DFT results

* zinc-blende SiC: LDA calculated minimum direct band gap 4.524 eV [experiment: smallest direct gap = 5.8 eV (3C, X5v-X1c critical point transition, assigned with band calculation, reflectivity)]
* beta-Si3N4, initialized in the P63/m phase: PBEsol calculated minimum direct band gap 4.272 eV [experiment: Si3N4 (c (cubic), Fd-3m): band gap = 4.8 eV]